Simulation summary

At the PET-OMat-S (machine-learned potential) level, Y4AsTe3 (I4/mmm) shows a frequency of the lowest Γ-point optical mode (negative values denote imaginary frequencies) of 39.91 1/cm. According to PBEsol, hexagonal TaCu2 intermetallic (P6/mmm) has a frequency of the lowest Γ-point optical mode (negative values denote imaginary frequencies) of 102.1 1/cm. At the PBEsol level, tetragonal magnesium ruthenium phosphide Mg2Ru2P (P4/mbm) shows a frequency of the lowest Γ-point optical mode (negative values denote imaginary frequencies) of 95.21 1/cm. According to PBEsol, tetragonal zirconium chromium boride ZrCrB (P4/nmm) has a frequency of the lowest Γ-point optical mode (negative values denote imaginary frequencies) of 189.9 1/cm. At the PBEsol level, Pd4Au (Immm) shows a frequency of the lowest Γ-point optical mode (negative values denote imaginary frequencies) of 67.64 1/cm. At the PET-OMat-S (machine-learned potential) level, RhCo4Ga5 (P4/mmm) shows a frequency of the lowest Γ-point optical mode (negative values denote imaginary frequencies) of 66.03 1/cm. At the r²SCAN level, TaMn2Co3 (Cmmm) shows a frequency of the lowest Γ-point optical mode (negative values denote imaginary frequencies) of 121.4 1/cm. At the PBEsol level, tetragonal SrRh2Ga2 intermetallic (I4/mmm) shows a frequency of the lowest Γ-point optical mode (negative values denote imaginary frequencies) of 108.2 1/cm.